At the GGA-PBEsol level, TiAl3Cu [Cm] shows a mean distance from Cu to its 12 nearest neighbours of 2.763 Å and a mean distance from Al to its 12 nearest neighbours of 2.764 Å.
According to MACE-MPA-0 (machine-learned potential), RbCrVCl6 [P312] (remark: without LO-TO splitting) has a highest zone-center phonon frequency of 288 cm⁻¹.
At the HSE06 hybrid DFT level, the lanthanum sulfide(010) surface [C2/m] (d_slab = 6.3 Å) shows a mean distance to the nearest neighbour of 2.766 Å, a distance between the film's outermost nuclei of 4.059 Å and a shortest distance between two atoms of 2.732 Å.
At the GGA-PBEsol level, a neutral Bi vacancy in NaMnBi [P4/nmm] (24-atom cell) shows a mean outward shift of the defect site's first shell of neighbours of -0.386 Å and a largest shift of a host atom of 0.530 Å.
According to PET-OMat-S (machine-learned potential), CuIrRu8Ni6 [C2/m] has a formation energy of 0.16 eV per atom.
According to mTASK, the Ca2HfO4(100) surface [Pbam] (d_slab = 5.7 Å) has a calculated band gap of 3.98 eV.
At the HSE06 hybrid DFT level, the MnAu6Ag2(100) surface [C2/m] (d_slab = 8.6 Å) shows a calculated band gap of 0.00 eV.
At the HSE06 hybrid DFT level, the (11-20) surface of RbEuS2 [R-3m] (4.1 Å film) (remark: doubtful: it includes the strain energy of another functional's geometry) shows a surface energy of 0.49 J/m².
At the GGA-PBEsol level, a (100)-oriented film of V2Al3 (approximately 9 Å thick, {310} in cubic notation, with gallium replacing the outermost aluminum) shows a density of states within about 0.2 eV of the Fermi level of 0.771 states/eV per atom.
At the BEEF-vdW level, substitutional Cl on the O site in Fr3OI [P63/mmc] (1 of 6 replaced) shows a calculated widest gap near the Fermi level of 1.353 eV and a calculated gap between filled and empty levels of 0.000 eV.
At the MS-B86bl level, the Cu7Zn2Ga2(010) surface [Imm2] (d_slab = 16.2 Å) (remark: doubtful: it includes the strain energy of another functional's geometry) shows a surface energy of 1.25 J/m².
According to GAM, FeRuZn6 [Cmcm] (remark: not the ground state; doubtful: it includes the strain energy of another functional's geometry) has an energy of mixing from RuZn3 and FeZn3 in the I4/mmm structure of -19.98 meV/atom.
According to r²SCAN+SOC, substitutional Ta on the Rh site in NbRh [P4/mmm] (1 of 16 replaced) (remark: doubtful: it includes the strain energy of another functional's geometry) has a substitution energy of 1.29 eV.
At the r2SCAN meta-GGA level, Co2Sn3 [P63/mmc] shows a volume of 18.3 Å³ per atom.
At the GGA-PBEsol level, orthorhombic GdVO3 (remark: not the ground state) shows a volume of 11.1 Å³ per atom.
At the HSE06+D3(BJ) level, a sheet of Hf2VS4Se2 [C2/m] (1 layer) shows an ionization potential of 6.19 eV.
According to HSE06 hybrid DFT, the (100) surface of CaScSe2 [P4/nmm] (7.9 Å film) has a density of states within about 0.2 eV of the Fermi level of 0.371 states/eV per atom.
At the r2SCAN meta-GGA level, a neutral vacancy on the Rh sublattice (site 3 of 3) in Ta2Rh5Ni [Pbam] (32-atom supercell) shows a mean outward shift of the defect site's first shell of neighbours of -0.043 Å and a largest shift of a host atom of 0.086 Å.
According to GGA-PBEsol, TiNbRu2 [P4/mmm] has a density of states within about 0.4 eV of the Fermi level of 0.780 states/eV per atom.
According to r²SCAN+rVV10, a neutral Mo-on-Ta antisite (next to 5 Mo and 9 Ta) in TaMo [P4/nmm] (supercell size: 32 atoms, chemical potential limit: Ta-rich) (remark: doubtful: it includes the strain energy of another functional's geometry) has a formation energy of 0.34 eV.
According to r2SCAN meta-GGA, Co substituting for Fe (site 1 of 3) in Fe3PtPdNi11 [Pmm2] (1 in 6) has a lattice constant a of 3.579 Å, a lattice constant b of 7.116 Å, a lattice constant c of 7.164 Å, a mean distance from the doped site to its 12 nearest neighbours of 2.531 Å and a change in volume per atom of -0.225 %.
At the GGA-PBEsol level, a neutral vacancy on the Fe sublattice in MgFePO5 [P1] (32-atom supercell) shows a net spin moment of the cell of 4 μB and a largest spin moment on one atom of 2.829 μB.
At the r2SCAN meta-GGA level, the Au4Cu4Sn(001) surface [I4/m] (d_slab = 8.7 Å) shows a work function of 4.72 eV.
According to r²SCAN+rVV10, substitutional W on the Al site in magnesium aluminate [Cmcm] (1 of 12 replaced) has a net spin moment of the cell of 3 μB and a largest spin moment on one atom of 1.592 μB.
At the r2SCAN meta-GGA level, the La3CSb(10-10) surface [P63/mmc] (d_slab = 12.1 Å) shows a surface energy of 0.58 J/m².
At the MACE-MPA-0 (machine-learned potential) level, Rb2Li2Zn2Te3S [C2] shows a transverse speed of sound in a polycrystal of 1.546 km/s and an elastic Debye temperature of 166.2 K.
At the r2SCAN meta-GGA level, a neutral Ti-on-Ni antisite in TiNi2Al [P63/mmc] (32-atom supercell, referenced to the pure elements) shows a formation energy of 2.06 eV.
At the r2SCAN meta-GGA level, the (110) surface of Mo2Pd3 [I4/mmm] (3.8 Å film) shows a density of states within about 0.2 eV of the Fermi level of 1.120 states/eV per atom.
According to r2SCAN meta-GGA, a (010)-oriented film of Ru2Si (t ≈ 8 Å, outermost Ru atoms replaced with Pd) has a density of states within about 0.2 eV of the Fermi level of 0.529 states/eV per atom.
At the GGA-PBEsol level, the W2GeSi3(010) surface [Immm] (d_slab = 7.9 Å) shows a surface energy of 2.39 J/m².
At the SCAN+rVV10 level, substitutional Cr on the Al site in D03 triiron aluminide (1 of 8 replaced) (remark: doubtful) shows a density of states within about 0.4 eV of the Fermi level of 0.758 states/eV per atom, a spin polarisation near the Fermi level of -49.49 %, a net spin moment of the cell of 57.3 μB and a largest spin moment on one atom of 2.628 μB.
At the GGA-PBEsol level, the Nb5Ru6Pd(001) surface [Immm] (d_slab = 12.7 Å) shows a work function of 4.66 eV.